First-principles data

Within LDA, Cl replacing N (Cl_N) (site 2 of 2) in Hf2TiN3 [C2/m, no. 12] (1 in every 15 substituted) (remark: doubtful: it includes the strain energy of another functional's geometry) is found to have a substitution energy of 5.14 eV. Sb substituting for W (site 2 of 2) in WN [P63/mmc] (1 in 16) was studied in SevenNet-0 (machine-learned potential), where its substitution energy equals 2.66 eV. Within PET-OMAD-S (machine-learned potential), P replacing Se (P_Se) in KMo3Se3 [P6_3/m, no. 176] (1 in every 12 substituted) is found to have a substitution energy of 0.83 eV. A substitutional As dopant (As_S) in S [P3_221, no. 154] (1 in every 27 substituted) was studied in PBE, where its substitution energy equals 0.46 eV. N substituting for C in 2H-SiC [P63mc] (under +1.5% of biaxial strain in the (0001) plane, 1 in 18) was studied in PW91 (remark: doubtful: it includes the strain energy of another functional's geometry), where its substitution energy equals 0.56 eV. Within PBEsol, Si replacing Sb (Si_Sb) in gamma-MgAgSb (1 in every 8 substituted) (remark: doubtful) is found to have a substitution energy of 0.69 eV. Within PBEsol, Si replacing Sn (Si_Sn) (site 2 of 2) in HfSn3O8 [C222, no. 21] (1 in every 12 substituted) is found to have a substitution energy of -1.90 eV. Ge replacing In (Ge_In) in 3R-CuInO2 (1 in every 7 substituted) was studied in PBEsol (remark: doubtful: it includes the strain energy of another functional's geometry), where its substitution energy equals 0.51 eV. Cd replacing Ga (Cd_Ga) (site 2 of 4) in Ga2AlN2P [Cm, no. 8] (1 in every 8 substituted) was studied in PET-OMat-S (machine-learned potential), where its substitution energy equals 1.22 eV. Within r²SCAN, Sn replacing As (Sn_As) in PbAs2O6 [P-31m, no. 162] (1 in every 6 substituted) (remark: doubtful) is found to have a substitution energy of 0.42 eV. Within PBEsol, C replacing N (C_N) in Ge3N4 [I-43d, no. 220] (1 in every 16 substituted) is found to have a substitution energy of 2.46 eV. Within PBEsol, In replacing Cd (In_Cd) in ZnCdGe2P4 [I-4, no. 82] (1 in every 4 substituted) is found to have a substitution energy of 0.60 eV.